Computed values

## bismuth oxyselenide (Bi₂O₂Se) (I4/mmm, tetragonal), neutral oxygen monovacancy, 25 atoms per supercell, pure elements as reference
MACE-MPA-0 (machine-learned potential) results
formation enthalpy: 3.23 eV

## Ga2BAl3N6 (P31m), neutral Al-on-Ga antisite, 36-atom cell, from the pure elements
AM05 results
remark: doubtful: it includes the strain energy of another functional's geometry
formation enthalpy: -1.55 eV

## TaNb₂VO₁₀ (P-4, tetragonal), neutral vanadium antisite on the niobium site, 28 atoms per supercell, pure elements as reference
TPSS results
remark: doubtful: it includes the strain energy of another functional's geometry
formation enthalpy: 1.91 eV

## fully lithiated graphite (LiC₆), neutral lithium monovacancy, 42-atom cell, Li-rich growth conditions
SevenNet-0 (machine-learned potential) results
formation enthalpy: -0.21 eV

## Zr₃TiO₈ (I-42m, tetragonal), neutral zirconium monovacancy (8-fold site), 24 atoms per supercell, pure elements as reference
SevenNet-0 (machine-learned potential) results
formation enthalpy: 15.60 eV

## ZrSi5N8 (I-4), neutral Si vacancy (site 2 of 2), 28-atom cell, from the pure elements
LDA results
remark: doubtful: the cell, or its vacuum, may be too small for this result
formation enthalpy: 8.39 eV

## novgorodovaite (CaCH₂O₃Cl), neutral carbon self-interstitial, 32 atoms per supercell, pure elements as reference
WC results
remark: doubtful: it includes the strain energy of another functional's geometry
formation enthalpy: 4.06 eV

## Sc₂SeTe₂, neutral selenium monovacancy in a sheet, 35 atoms per supercell, pure elements as reference
PBE results
remark: doubtful: it includes the strain energy of another functional's geometry
formation enthalpy: 3.73 eV